DFT (PBEsol) gives MgInP2C2 in Pmm2 (on the lattice of MgInB2C2) a DOS near EF (about ±0.2 eV) of 0.420 states/eV per atom.